Formula & Space group & Functional & Magnetic moment per atom [μB per atom] \\
\hline
LaPdO3 & Pnma & r²SCAN+rVV10 & 0.00 \\
La₂In₃Bi₃ & Pmmm & r²SCAN+rVV10 & 0.00 \\